First-principles data

With DFT-PBEsol, we obtain for HfIn in Cmcm a net moment of 0.00 μB/atom.
Calculations on rhombohedral Co4Si3P in R3 with DFT (r2SCAN) yield a net moment of 0.00 μB/atom.
Calculations on tetragonal ScO4N in I4 with r2SCAN+rVV10 yield a net moment of 0.00 μB/atom.
Calculations on Ca6Cu6BiSbP4 in Amm2 with r2SCANh yield a net moment of 0.00 μB/atom.